Computed values

Within PBEsol, ZrPtZnIn (No. 216) (remark: without LO-TO splitting) is found to have a highest-frequency Γ mode without LO–TO splitting of 173 cm^-1.
Within SevenNet-0 (machine-learned potential), RuIr2Co2 (No. 166) (remark: without LO-TO splitting) is found to have a highest-frequency Γ mode without LO–TO splitting of 237 cm^-1.
LaPd5Ag2 (No. 139) was studied in PBEsol (remark: without LO-TO splitting), where its highest-frequency Γ mode without LO–TO splitting equals 185 cm^-1.
Within EAM (force field), Ta5Co (No. 65) (remark: without LO-TO splitting) is found to have a highest-frequency Γ mode without LO–TO splitting of 190 cm^-1.
Within EAM (force field), Ti3Mo5 (No. 12) (remark: without LO-TO splitting) is found to have a highest-frequency Γ mode without LO–TO splitting of 327 cm^-1.
Within rVV10, PtSe2Br2 (No. 12) (remark: without LO-TO splitting) is found to have a highest-frequency Γ mode without LO–TO splitting of 233 cm^-1.
Ba3FeSb2O6 (P-3m1) was studied in MACE-MPA-0 (machine-learned potential) (remark: not the ground state; without LO-TO splitting), where its highest-frequency Γ mode without LO–TO splitting equals 580 cm^-1.
InAlPSb (No. 9) was studied in PBEsol (remark: without LO-TO splitting), where its highest-frequency Γ mode without LO–TO splitting equals 421 cm^-1.
Ni2CuAl3 (No. 123) was studied in SevenNet-l3i5 (machine-learned potential) (remark: without LO-TO splitting), where its highest-frequency Γ mode without LO–TO splitting equals 326 cm^-1.
Within MACE-MPA-0 (machine-learned potential), Co2PdNi2 (I4/mmm) (remark: without LO-TO splitting) is found to have a highest-frequency Γ mode without LO–TO splitting of 240 cm^-1.
Nb2CoNi3 (No. 194) was studied in SevenNet-l3i5 (machine-learned potential) (remark: without LO-TO splitting), where its highest-frequency Γ mode without LO–TO splitting equals 367 cm^-1.
Within MEAM (force field), Fe3CoNi3 (No. 160) (remark: without LO-TO splitting) is found to have a highest-frequency Γ mode without LO–TO splitting of 280 cm^-1.